First-principles data

At the r²SCAN on r²SCAN+rVV10 geometries level, an O atom (in C4H10GaO3; bonded to 2 O) of the adsorbed product of the step O-GaEt2* + O3 → O-GaEt(OOOEt)* (earlier: GaEt3 binds at O-H and loses Et as C2H6) on α-cristobalite SiO₂(101) with 4.9 Q³ silanols/nm² (areal coverage of 0.61 per square nanometer) (remark: the product may have lower forms) shows a ground-state q_Bader(O) of -0.07 e. At the r²SCAN on r²SCAN+rVV10 geometries level, a surface O atom (bonded to H and Zr; accepting an H bond from N, accepting an H bond from O; 0.4 Å above the adsorbate-free surface's top heavy atom) beside intact adsorbed NH3 on hydroxylated m-ZrO₂(1̄11) slab with 4.5 bridge-bonded OH per nm² of surface (areal coverage of 0.75 per square nanometer) (remark: a bond of the surface opens) shows a ground-state q_Bader(O) of -1.29 e and a final-state partial charge on O from Bader analysis, including the charge of the core hole of -0.84 e.